{"formula": "AlB5N6", "sg": "Amm2, No. 38", "xc": "DFT (LDA)", "calculated electronic band gap [eV]": 2.29}
{"formula": "TlO4Cl", "sg": "F-43m, No. 216", "case": "(001) plane strained biaxially by +3%", "xc": "DFT (PBE)", "calculated electronic band gap [eV]": 4.48}
{"formula": "ordered Mg0.5Cd0.5Te", "sg": "R3m, No. 160", "xc": "optB88-vdW", "average electron effective mass [mₑ]": 0.14}
{"formula": "WReSe4", "sg": "P21/m", "case": "at 6 GPa", "xc": "PBE+D3(BJ)", "density of states within about 0.4 eV of the Fermi energy [states/eV per atom]": 0.311}